Computed values

* Zr₃RuGa₃Ge₂ (space group P6̄2m): r²SCAN nearest neighbours (Ru–Ga) 2.57 Å, nearest neighbours (Ga–Ge) 2.61 Å, nearest neighbours (Zr–Ru) 2.75 Å
* VRhSb (space group F-43m): r²SCAN interband ε2 (3 eV) 17, interband ε2 (5 eV) 6.9